| crystal | space group | method | computed band gap Eg [eV] |
|---|---|---|---|
| K3TaS2Se2 | #42 | MN12-SX | 3.00 |